Calculated properties

film of Ni (001) on SrHfO₃ (001) (orthorhombic perovskite structure) by r²SCAN+rVV10 with HSE06 band edges -> electron Schottky barrier 1.93 eV
AlGaN₂ (10-10)/Ti₃Ir interface by r2SCAN -> interfacial energy -0.22 J m⁻²
CuAl (001)/cubic TaN (100) by r²SCAN+rVV10 -> work of separation (WoS) 1.95 J m⁻², shortest interfacial contact distance 2.00 Å, contact potential difference 0.98 eV
Ta₃Co gate electrode on HfSiO₄ by r2SCAN (remark: a learned potential made the glass; this method failed a lab check: effective work function on HfO₂) -> Φ_m,eff 4.167 eV
P-6m2 NbN(10-10) on P21/c As2Se3(010) by r²SCAN+rVV10 -> shortest interfacial contact distance 2.85 Å, interface dipole 0.43 eV
InP (001)/Zr₅Ge₃ interface by r²SCAN with HSE06 band edges (remark: this method failed its lab check) -> electron Schottky barrier 0.44 eV, hole Schottky barrier 0.90 eV
In₄Sn₃O₁₂ (001) grown on Cu₂GeS₃ (010) by r²SCAN+rVV10 with HSE06 band edges -> valence band offset of In₄Sn₃O₁₂ with respect to Cu₂GeS₃ -2.57 eV, conduction band offset of In₄Sn₃O₁₂ with respect to Cu₂GeS₃ -1.02 eV
monolayer α-In2Se3 (octahedral In down) on NbSe2 by r²SCAN+rVV10 -> unrelaxed separation energy per unit area 0.257 J m⁻², interfacial spacing 3.361 Å, work function Φ of the contact 5.789 eV, vacuum level shift on adding the 2D layer -1.391 eV
F-43m AlAs(100) on F-43m GaSb(110) by r²SCAN+rVV10 -> work of separation (WoS) 1.12 J m⁻², shortest interfacial contact distance 2.39 Å, interface dipole 0.98 eV
Ba on amorphous ZrO2 by r2SCAN (remark: a learned potential made the glass) -> vacuum work function of the electrode cleaved from the insulator 2.359 eV
Cmcm HfGe2(010) on I-42m Cu2CdGeTe4(001) by r²SCAN+rVV10 (remark: this method failed a lab check: work of separation) -> work of separation (WoS) 1.51 J m⁻²
Si (110)/PtGe₂ interface by r2SCAN -> interfacial energy 0.23 J m⁻²
film of Pt (111) on Li₂O (111) (antifluorite structure) by r²SCAN+rVV10 with HSE06 band edges -> electron Schottky barrier 5.47 eV
interface of BaHf₀.₅Ti₀.₅O₃ with SrZrO₃, (001) orientation, at the in-plane lattice constant of SrZrO₃ by a dielectric-dependent hybrid + SOC (remark: this method failed a lab check: barrier for electrons) -> conduction band offset of SrZrO₃ with respect to BaHf₀.₅Ti₀.₅O₃ 1.253 eV
Ge channel with a Be₀.₉Ti₀.₁O₁.₁ dielectric by r²SCAN with hybrid band edges (remark: a learned potential made the glass; this method failed its lab check) -> conduction-band offset ΔE_c (Be₀.₉Ti₀.₁O₁.₁ relative to Ge) 2.776 eV, valence-band offset ΔE_v (hole barrier) 3.285 eV
film of Tl (0001) on TiAl-terminated Ti₃AlN (111) (antiperovskite structure) by r²SCAN+rVV10 -> interfacial cleavage energy 2.01 J m⁻², metal–substrate work of adhesion W_a (not exceeding 2σ_metal) 0.94 J m⁻², equilibrium contact angle 0 degrees, interfacial separation 2.42 Å
crystalline Ru3Cd on amorphous ZrO2 by r2SCAN (remark: a learned potential made the glass) -> vacuum work function of the electrode cleaved from the insulator 4.685 eV, unrelaxed interfacial separation energy per unit area 1.352 J m⁻²
film of CoAl (110) on AlF₃ (10−10) (rhombohedral trifluoride structure) by r²SCAN+rVV10 (remark: this method failed a lab check: a work of adhesion's change between two substrates) -> interfacial cleavage energy 0.16 J m⁻², metal–substrate work of adhesion W_a (not exceeding 2σ_metal) 0.16 J m⁻², equilibrium contact angle 160 degrees
NiGe(101)/Ge(111) contact with Bi dopant atoms on interfacial Ge sites, at a coverage of 1.79 × 10¹⁴ atoms cm⁻² by r2SCAN (remark: an idealized interface; this method failed its lab check) -> change in n-type Schottky barrier height (doped − undoped) 0.04 eV
Sr₂TiO₄ (001)/PtP₂ (100) by r²SCAN+rVV10 -> work of separation (WoS) 1.20 J m⁻², shortest interfacial contact distance 1.63 Å, interface dipole -4.22 eV
Bi₄Se₃ (0001) deposited on rhombohedral GeTe (11-20) by r²SCAN+rVV10 with HSE06 band edges (remark: this method failed a lab check: a barrier's change between two metals on one substrate) -> electron Schottky barrier 0.49 eV
CuZn(110) on GaN(10−10) (wurtzite structure) by r²SCAN+rVV10 -> interfacial separation 2.09 Å
AlN (0001)/CaAg interface by r²SCAN with HSE06 band edges (remark: this method failed its lab check) -> electron Schottky barrier 2.15 eV, hole Schottky barrier 3.46 eV
CrO₂ (100)/PtGe₂ (110) by r²SCAN+rVV10 -> work of separation (WoS) 2.06 J m⁻², shortest interfacial contact distance 1.83 Å, contact potential difference 1.92 eV